Calculated properties

Q: What does Boltzmann equation in the hybrid HSE06 give for M'-gadolinium tantalate (remark: without scattering by spins)?
A: The anisotropy factor κ_lat(max)/κ_lat(min) at T = 300 K from the BTE with the HSE06 hybrid functional is 1.81, the lattice thermal conductivity along the least conductive direction at 300 K (BTE, HSE06) is 4.34 W/(m K) and the Tr(κ_ph)/3 at 300 K at the HSE06 level is 6.26 W/(m K).

Q: What does Boltzmann equation in the hybrid HSE06 give for Sr2Fe3O8 (strontium iron oxide) in No. 2 (remark: without scattering by spins)?
A: The anisotropy factor κ_lat(max)/κ_lat(min) at T = 300 K from the BTE with the HSE06 hybrid functional is 2.27, the lattice thermal conductivity along the least conductive direction at 300 K (BTE, HSE06) is 2.06 W/(m K) and the Tr(κ_ph)/3 at 300 K at the HSE06 level is 3.2 W/(m K).

Q: What does Boltzmann equation in the hybrid HSE06 give for AlGeO3 in P-31m?
A: The anisotropy factor κ_lat(max)/κ_lat(min) at T = 300 K from the BTE with the HSE06 hybrid functional is 1.89, the lattice thermal conductivity along the least conductive direction at 300 K (BTE, HSE06) is 29.79 W/(m K), the mean phonon Γ/ω (HSE06, 300 K) is 0.7 % and the orientationally averaged κ_ph at T = 300 K from the BTE with HSE06 force constants is 47.38 W/(m K).

Task: estimate the Boltzmann equation in the hybrid HSE06 result for Na3Cu2FeO6 (sodium copper iron oxide) in No. 12 (remark: without scattering by spins).
Answer: anisotropy factor κ_lat(max)/κ_lat(min) at T = 300 K from the BTE with the HSE06 hybrid functional 2.17, lattice thermal conductivity along the least conductive direction at 300 K (BTE, HSE06) 7.06 W/(m K), orientationally averaged κ_ph at T = 300 K from the BTE with HSE06 force constants 11.91 W/(m K) and directionally averaged HSE06 κ_L at 300 K with 50 nm grains 7.4 W/(m K)

Q: What does Boltzmann equation in the hybrid HSE06 give for Rb4Ni3F10 in I4/mmm (remark: without scattering by spins)?
A: The anisotropy factor κ_lat(max)/κ_lat(min) at T = 300 K from the BTE with the HSE06 hybrid functional is 2.13, the lattice thermal conductivity along the least conductive direction at 300 K (BTE, HSE06) is 1.43 W/(m K), the orientationally averaged κ_ph at T = 300 K from the BTE with HSE06 force constants is 2.50 W/(m K) and the directionally averaged HSE06 κ_L at 300 K with 20 nm grains is 1.45 W/(m K).

Q: What does Boltzmann equation in the hybrid HSE06+D3 give for AlSiTe in No. 166 (remark: relaxed again to a volume 8% smaller than its try's)?
A: The anisotropy factor κ_lat(max)/κ_lat(min) at T = 300 K from the BTE with the HSE06 hybrid functional is 8.08, the κ_C/(κ_P + κ_C) at 300 K (phonon BTE, HSE06) is 0.20 %, the HSE06-BTE average phonon linewidth normalized by frequency at 300 K is 0.46 %, the lattice thermal conductivity along the least conductive direction at 300 K (BTE, HSE06) is 3.78 W/(m K) and the Tr(κ_ph)/3 at 300 K at the HSE06 level is 21.64 W/(m K).

Q: What does Boltzmann equation in the hybrid HSE06 give for Pr2CuFeO6 in P21/c (remark: without scattering by spins)?
A: The anisotropy factor κ_lat(max)/κ_lat(min) at T = 300 K from the BTE with the HSE06 hybrid functional is 1.33, the lattice thermal conductivity along the least conductive direction at 300 K (BTE, HSE06) is 4.62 W/(m K) and the Tr(κ_ph)/3 at 300 K at the HSE06 level is 5.6 W/(m K).

Task: estimate the Boltzmann equation in the hybrid HSE06 result for LiFeGe2O6 in No. 15 (remark: without scattering by spins).
Answer: anisotropy factor κ_lat(max)/κ_lat(min) at T = 300 K from the BTE with the HSE06 hybrid functional 1.86, lattice thermal conductivity along the least conductive direction at 300 K (BTE, HSE06) 4.26 W/(m K) and Tr(κ_ph)/3 at 300 K at the HSE06 level 5.5 W/(m K)